In2Sr6O (space group No. 225) by HSE06 → cell volume per atom 34.2 A^3/atom
BaMoWO6 (space group P-31m) by PBEsol → formation enthalpy -2.32 eV per atom
Sn3Ag4Au2 (space group No. 2) by PET-OMAD-S (machine-learned potential) → cell volume per atom 19.6 A^3/atom
LaNiCuSi2 (space group P4/nmm) by r²SCAN → formation enthalpy -0.71 eV per atom
CdCoRhTi (space group No. 216) by WC → DOS within ~0.2 eV of E_F 0.310 states/eV per atom, average band velocity magnitude at E_F 3.314 10⁵ m/s
LaY4Sb5 (space group No. 87) by MACE-MPA-0 (machine-learned potential) → cell volume per atom 31.1 A^3/atom
V3In (space group P4/mmm) by rev-vdW-DF2 → Θ_D (elastic) 411.6 K
GaNaCl3Br (space group No. 1) by PBEsol → cell volume per atom 29.3 A^3/atom
Sn3Si4Ge7 (space group No. 160), ordered, space group R3m, 14% unlike pairs by PBEsol → calculated band gap 0.00 eV
ZrSr2O2S2 (space group No. 139) by r²SCAN → hole effective mass (harmonic mean over directions) 0.542 m₀, median optical excitation energy 7.046 eV
AlPt2Cd (space group No. 123) by r²SCAN → calculated band gap 0.00 eV
PtNb2S4Se2 (space group C2/m) by rVV10 (remark: without LO-TO splitting) → highest Γ-point phonon frequency 358 cm-1
Ti2TaAlIr4Co8 (space group Fmm2) by PBEsol → formation enthalpy -0.40 eV per atom
Li4In2Al2Se3S5 (space group P1), +0.5% biaxial strain in the (100) plane by PET-OMAD-S (machine-learned potential) → cell volume per atom 22.3 A^3/atom
Tl2H4AsPO8 (space group No. 5), lattice fixed to that of Cs2H4AsPO8 by PBEsol → hole effective mass (harmonic mean over directions) 3.484 m₀
BeSiSb2 (space group No. 38) by PBEsol → Hill-averaged shear modulus G_H 34.35 GPa, Young's modulus (Voigt–Reuss–Hill average) 86.57 GPa, Poisson's ratio ν_H in the Hill approximation 0.260, longitudinal sound speed in the polycrystalline material 4.697 km s⁻¹, speed of sound (shear waves, polycrystal) 2.675 km s⁻¹, Θ_D (elastic) 305.8 K